According to hybrid DFT (HSE06), hexagonal AuSrP (P-6m2) (remark: without LO-TO splitting) has a maximum zone-center phonon frequency (no LO-TO splitting) of 220 cm^-1.
At the DFT-PBEsol level, Sc4HfNbCo6 (I4/mmm) (remark: without LO-TO splitting) shows a maximum zone-center phonon frequency (no LO-TO splitting) of 284 cm^-1.
At the DFT-PBEsol level, CsHS (P21/m) (remark: without LO-TO splitting) shows a maximum zone-center phonon frequency (no LO-TO splitting) of 2571 cm^-1.
According to DFT-PBEsol, tetragonal In2CuAsSe2 (I-4m2) (-1.5% biaxial strain in the (001) plane) (remark: without LO-TO splitting) has a maximum zone-center phonon frequency (no LO-TO splitting) of 225 cm^-1.
At the HISS level, Au2CdSnS3Se (Cm) (remark: without LO-TO splitting) shows a maximum zone-center phonon frequency (no LO-TO splitting) of 381 cm^-1.
At the DFT (r2SCAN) level, trigonal TlGeSbCl6 (P312) (remark: without LO-TO splitting) shows a maximum zone-center phonon frequency (no LO-TO splitting) of 244 cm^-1.
At the DFT-PBEsol level, monoclinic TiZr2Cu3N6 (C2/m) (remark: without LO-TO splitting) shows a maximum zone-center phonon frequency (no LO-TO splitting) of 662 cm^-1.
At the rVV10 level, monoclinic Pb3SnF4Br4 (Cm) (remark: without LO-TO splitting) shows a maximum zone-center phonon frequency (no LO-TO splitting) of 330 cm^-1.
According to DFT-PBEsol, triclinic Ag4S3O3 (P1) (+1% biaxial strain in the (100) plane) (remark: without LO-TO splitting) has a maximum zone-center phonon frequency (no LO-TO splitting) of 515 cm^-1.
At the PET-MAD-S 1.6 (machine-learned potential) level, W2VSi2Ge (Cmmm) (remark: without LO-TO splitting) shows a maximum zone-center phonon frequency (no LO-TO splitting) of 414 cm^-1.
According to DFT-PBEsol, rhombohedral NiCoO3 (R-3) (remark: without LO-TO splitting) has a maximum zone-center phonon frequency (no LO-TO splitting) of 628 cm^-1.
According to hybrid DFT (HSE06), cubic rubidium magnesium chloride (RbMgCl3) (Pm-3m) (remark: without LO-TO splitting) has a maximum zone-center phonon frequency (no LO-TO splitting) of 248 cm^-1.
At the DFT-PBEsol level, MoSi2-type AlCr2 (-1% uniaxial strain along [100]) (remark: without LO-TO splitting) shows a maximum zone-center phonon frequency (no LO-TO splitting) of 399 cm^-1.
At the DFT-PBEsol level, monoclinic K2HSBr (P2_1/m) (remark: without LO-TO splitting) shows a maximum zone-center phonon frequency (no LO-TO splitting) of 2562 cm^-1.
According to PET-OMAD-S (machine-learned potential), monoclinic CuRh2Ir2 (Cm) (remark: without LO-TO splitting) has a maximum zone-center phonon frequency (no LO-TO splitting) of 224 cm^-1.
According to DFT (r2SCAN), monoclinic Sc3K3Se2STe3 (Cm) (+1.6% uniaxial strain along [100], other dimensions held) (remark: without LO-TO splitting) has a maximum zone-center phonon frequency (no LO-TO splitting) of 268 cm^-1.
According to LC-ωPBE, monoclinic Bi2Ag2RbK3 (Pm) (remark: without LO-TO splitting) has a maximum zone-center phonon frequency (no LO-TO splitting) of 183 cm^-1.
At the DFT (r2SCAN) level, TiSi3C4 (P-4m2) (remark: without LO-TO splitting) shows a maximum zone-center phonon frequency (no LO-TO splitting) of 872 cm^-1.
According to hybrid DFT (HSE06), monoclinic AuCuBaF6 (C2) (remark: without LO-TO splitting) has a maximum zone-center phonon frequency (no LO-TO splitting) of 553 cm^-1.
According to MACE-MPA-0 (machine-learned potential), orthorhombic Al4InSbAs4 (Imm2) (remark: without LO-TO splitting) has a maximum zone-center phonon frequency (no LO-TO splitting) of 336 cm^-1.
According to DFT-PBEsol, tetragonal SrHfO3 (I4/mcm) (+3% biaxial strain in the (001) plane) (remark: without LO-TO splitting) has a maximum zone-center phonon frequency (no LO-TO splitting) of 810 cm^-1.
According to DFT-PBEsol, rhombohedral RhAgS2 (R-3m) (remark: without LO-TO splitting) has a maximum zone-center phonon frequency (no LO-TO splitting) of 405 cm^-1.
At the PET-MAD-S 1.6 (machine-learned potential) level, AlB2-type vanadium diboride (+4.5% shear strain between [0001] and [1-100]) (remark: without LO-TO splitting) shows a maximum zone-center phonon frequency (no LO-TO splitting) of 906 cm^-1.
At the GFN1-xTB (tight binding) level, 2H-niobium diselenide (P6_3/mmc) (remark: without LO-TO splitting) shows a maximum zone-center phonon frequency (no LO-TO splitting) of 270 cm^-1.